Computed values

Formula	Space group	Case	Theory	Substitution energy E_sub [eV]
ScCoCuSn	F4̄3m	Au_Cu, 1 of 8 replaced	r2SCAN	0.00